HSE06+D3(BJ) gives Hf$_2$TiSe$_3$Te$_3$ (space group P3m1, #156) (remark: doubtful: it includes the strain energy of another functional's geometry) an enthalpy of formation of -1.2 eV/atom.
r2SCAN gives CsAgCdS$_2$ (space group P2/c, #13) an enthalpy of formation of -0.9 eV/atom.
r2SCAN gives Ti$_2$V$_6$C$_4$AsP$_3$ (space group Cm, #8) an enthalpy of formation of -0.9 eV/atom.
PBEsol predicts that GeSiC (space group I4$_1$md, #109) has an enthalpy of formation of 0.4 eV/atom.
BEEF-vdW predicts that ZrWGe (space group I4/mmm, #139) (remark: doubtful: it includes the strain energy of another functional's geometry) has an enthalpy of formation of -0.4 eV/atom.
r2SCAN gives Pb$_2$CdSnTe$_4$ (space group Imma, #74) (Imma order with 46% unlike pairs) an enthalpy of formation of -0.4 eV/atom.
LDA predicts that RuPdSi$_4$ (space group R-3m, #166) has an enthalpy of formation of -0.3 eV/atom.
HSE06 predicts that HfTiNb$_2$Si$_4$ (space group Pmmm, #47) has an enthalpy of formation of -0.5 eV/atom.